Computed values

We ran SevenNet-l3i5 (machine-learned potential) on Mn$_3$MoO$_8$ (P2/m) ((001) biaxial strain, ε = -1%) and found that its energy relative to the unstrained cell is 1.364 meV/atom and its mean in-plane stress, positive in tension is -1.861 GPa.

When an isolated sheet of O$_4$PbSn$_3$ (-1.2% uniaxial strain along the shortest lattice vector) is calculated with GGA-PBEsol, the energy relative to the unstrained cell is 0.212 meV/atom and the uniaxial stress, positive in tension is -0.131 N/m.

When O$_2$Si (C222$_1$) ((100) biaxial strain, ε = -3%) is calculated with Vashishta (force field), the energy relative to the unstrained cell is 5.991 meV/atom and the mean in-plane stress, positive in tension is -2.329 GPa.

When zinc-blende GeSi ((001) biaxial strain, ε = -1%) is calculated with GGA-PBE, the energy relative to the unstrained cell is 2.013 meV/atom and the mean in-plane stress, positive in tension is -1.486 GPa.